Calculated properties

[PBEsol] Au5Cu4 (space group I4/mmm): average DOS within approximately ±0.2 eV of the Fermi level = 0.276 states/eV per atom
[HSE06] AuIn3, (100) film, about 10 Å thick: average DOS within approximately ±0.2 eV of the Fermi level = 0.368 states/eV per atom
[r2SCAN] TiCoNiZn (space group F-43m), (110) surface, 6.1 Å film: average DOS within approximately ±0.2 eV of the Fermi level = 0.818 states/eV per atom
[r2SCAN+D3(BJ)] Y2ZrAs3 (space group I4/mmm): average DOS within approximately ±0.2 eV of the Fermi level = 0.277 states/eV per atom
[PBEsol] V8Mo (space group I4/mmm), (101) face, 8.5 Å thick film: average DOS within approximately ±0.2 eV of the Fermi level = 1.434 states/eV per atom
[HSE06] MgIn2 (space group Cm), (010) face, 6.7 Å thick film: average DOS within approximately ±0.2 eV of the Fermi level = 0.324 states/eV per atom
[r2SCAN+SOC] V3PdCu (space group I4mm), (110) face, 4.2 Å thick film: average DOS within approximately ±0.2 eV of the Fermi level = 1.000 states/eV per atom
[HSE06] WRh8, slab model of the (110) surface, parent-cubic {100} orientation, thickness of about 11 Å, with replacement of the outermost rhodium by platinum: average DOS within approximately ±0.2 eV of the Fermi level = 0.540 states/eV per atom